DFT results

Q: What does r2SCAN+rVV10 give for Cs2SnP2 (Ibam)?
A: The V/N is 36.6 Å^3/atom.

Q: What does DFT-r2SCAN give for monoclinic Co2Rh4Ir3 (No. 12)?
A: The V/N is 13.4 Å^3/atom.

Task: estimate the DFT-r2SCAN result for cubic Ca4GaAl (No. 216).
Answer: V/N 30.8 Å^3/atom

Q: What does DFT-r2SCAN give for orthorhombic LaCrSi (No. 62)?
A: The V/N is 22.0 Å^3/atom.

Task: estimate the r2SCAN+rVV10 result for monoclinic Gd4OsCl4 (No. 15).
Answer: V/N 26.8 Å^3/atom

Task: estimate the r2SCAN+rVV10 result for Gd2H2I3Br (P3m1).
Answer: V/N 25.9 Å^3/atom

Task: estimate the DFT-r2SCAN result for monoclinic Mg2Rh2Zn3 (No. 12).
Answer: V/N 14.7 Å^3/atom

Task: estimate the r2SCAN+rVV10 result for Ag3BiBr2Cl6 (C2/m).
Answer: V/N 25.6 Å^3/atom

Q: What does DFT-r2SCAN give for Ti3Ga2 (P4/mbm)?
A: The V/N is 16.5 Å^3/atom.

Q: What does DFT-r2SCAN give for tetragonal Ga5Sn4 (No. 139)?
A: The V/N is 22.3 Å^3/atom.

Q: What does r2SCAN+rVV10 give for tetragonal Sr4SeS3 (No. 123)?
A: The V/N is 28.0 Å^3/atom.

Q: What does r2SCAN+rVV10 give for monoclinic Sn4AsTe2S (No. 10)?
A: The V/N is 27.3 Å^3/atom.

Task: estimate the DFT-r2SCAN result for tetragonal Mn2Co3IrGa2 (No. 115).
Answer: V/N 12.2 Å^3/atom

Task: estimate the r2SCAN+rVV10 result for rhombohedral La2(C3H2O6)3·6H2O (No. 155).
Answer: V/N 10.8 Å^3/atom

Task: estimate the DFT-r2SCAN result for orthorhombic TiWB (No. 69).
Answer: V/N 12.2 Å^3/atom

Q: What does DFT-r2SCAN give for monoclinic MoNiRu (No. 11)?
A: The V/N is 13.2 Å^3/atom.

Task: estimate the DFT-r2SCAN result for Ca2PdZn3 (R-3m).
Answer: V/N 19.1 Å^3/atom

Q: What does DFT-r2SCAN give for monoclinic Mg4Ag3Zn2 (No. 12)?
A: The V/N is 17.6 Å^3/atom.

Q: What does DFT-r2SCAN give for tetragonal BaB2Se4 (No. 87)?
A: The V/N is 24.1 Å^3/atom.

Q: What does r2SCAN+U give for monoclinic BaFe2Nb2(PO4)6 (No. 14)?
A: The V/N is 14.0 Å^3/atom.

Q: What does r2SCAN+rVV10 give for monoclinic Rb3Bi2Br9 (No. 14)?
A: The V/N is 36.5 Å^3/atom.

Q: What does DFT-r2SCAN give for tetragonal La2ZnGa (No. 123)?
A: The V/N is 26.7 Å^3/atom.

Q: What does DFT-r2SCAN give for tetragonal ZrZn2Al5 (No. 139)?
A: The V/N is 16.4 Å^3/atom.

Q: What does DFT-r2SCAN give for monoclinic YCu2Sn2 (No. 11)?
A: The V/N is 20.2 Å^3/atom.